First-principles data

* hexagonal Ni3Sb [P6_3/mmc]: PBEsol+DMFT largest persistent d-electron local moment in the paramagnet 0.086 μ_B, largest equal-time local magnetic moment of any d shell 0.975 μ_B, mass enhancement m*/m 1.510
* orthorhombic CoNiCuSn [Amm2], superlattice with 1/1 periodicity: PBEsol+DMFT largest persistent d-electron local moment in the paramagnet 0.392 μ_B, largest equal-time local magnetic moment of any d shell 1.432 μ_B, mass enhancement m*/m 1.595
* orthorhombic CaPbCu4O6 [Pmm2], superlattice with 1/1 periodicity: PBEsol+DMFT largest persistent d-electron local moment in the paramagnet 0.818 μ_B, largest equal-time local magnetic moment of any d shell 0.935 μ_B
* tetragonal Mo2CoPt [I4/mmm]: PBEsol+DMFT largest persistent d-electron local moment in the paramagnet 0.294 μ_B, largest equal-time local magnetic moment of any d shell 1.756 μ_B, mass enhancement m*/m 1.282
* HfMn2P2 [I4/mmm]: PBEsol+DMFT largest persistent d-electron local moment in the paramagnet 0.285 μ_B, largest equal-time local magnetic moment of any d shell 1.828 μ_B, mass enhancement m*/m 1.318
* orthorhombic TiTaMoCo [Imm2]: PBEsol+DMFT largest persistent d-electron local moment in the paramagnet 0.358 μ_B, largest equal-time local magnetic moment of any d shell 1.727 μ_B, mass enhancement m*/m 1.327
* tetragonal CaRhO [P4_2/mmc]: PBEsol+DMFT largest persistent d-electron local moment in the paramagnet 0.262 μ_B, largest equal-time local magnetic moment of any d shell 1.158 μ_B, mass enhancement m*/m 1.374
* tetragonal ZrNi2SiGe [I4mm], superlattice with 1/1 periodicity: PBEsol+DMFT largest persistent d-electron local moment in the paramagnet 0.065 μ_B, largest equal-time local magnetic moment of any d shell 0.968 μ_B, mass enhancement m*/m 1.160
* rhombohedral BaLa2Co [R3m]: PBEsol+DMFT largest persistent d-electron local moment in the paramagnet 0.000 μ_B, largest equal-time local magnetic moment of any d shell 1.384 μ_B, mass enhancement m*/m 1.028
* tetragonal HfCoPdIn [P4/nmm]: PBEsol+DMFT largest persistent d-electron local moment in the paramagnet 0.520 μ_B, largest equal-time local magnetic moment of any d shell 1.459 μ_B, mass enhancement m*/m 1.720
* VFeNiPt [P4/mmm], 1 + 1 superlattice: PBEsol+DMFT largest persistent d-electron local moment in the paramagnet 0.991 μ_B, largest equal-time local magnetic moment of any d shell 2.071 μ_B, mass enhancement m*/m 1.957
* cubic HfNbCr4 [F-43m]: PBEsol+DMFT largest persistent d-electron local moment in the paramagnet 0.191 μ_B, largest equal-time local magnetic moment of any d shell 2.015 μ_B, mass enhancement m*/m 1.243